Computed values

We ran HSE06 on a Se-for-S substitution (Se$_{S}$) (next to 1 In, 2 Mg and 1 Sc) in MgScInS$_{4}$ in Imma, No. 74 (1 in 16) (remark: doubtful: it includes the strain energy of another functional's geometry) and found that its substitution energy is 0.36 eV.
We ran optB88-vdW on Cl substituting for O (6-fold site) in Sr6NbO8 in I4/mmm (1 in 16) (remark: doubtful: it includes the strain energy of another functional's geometry) and found that its substitution energy is 4.45 eV.
When a Pb-for-Nb substitution (Pb$_{Nb}$) in delta′-niobium nitride in P6$_{3}$/mmc, No. 194 (1 in 18) is calculated with optB88-vdW (remark: doubtful: it includes the strain energy of another functional's geometry), the substitution energy is 6.30 eV.
We ran rev-vdW-DF2 on a Pb-for-In substitution (Pb$_{In}$) (site 2 of 2) in Y$_{9}$In$_{3}$N$_{2}$ in P-3m1, No. 164 (1 in 6) (remark: doubtful: it includes the strain energy of another functional's geometry) and found that its substitution energy is 0.16 eV.
When Ti substituting for Y in YSc4Hf in Amm2 (1 in 6) is calculated with PBEsol, the substitution energy is 0.28 eV.
We ran PBEsol on a Sn-for-Al substitution (Sn$_{Al}$) in Ti$_{2}$Cu$_{3}$Al in P6$_{3}$/mmc, No. 194 (1 in 6) and found that its substitution energy is 0.35 eV.
When an As-for-Sb substitution (As$_{Sb}$) (next to 1 Ga and 3 In) in In$_{3}$Ga$_{2}$AlSb$_{6}$ in Pm, No. 6 (1 in 12) is calculated with LDA (remark: doubtful: it includes the strain energy of another functional's geometry), the substitution energy is -0.21 eV.
When a Pt-for-Bi substitution (Pt$_{Bi}$) in rhombohedral bismuth selenide (1 in 14) is calculated with r2SCAN (remark: doubtful: it includes the strain energy of another functional's geometry), the substitution energy is 1.48 eV.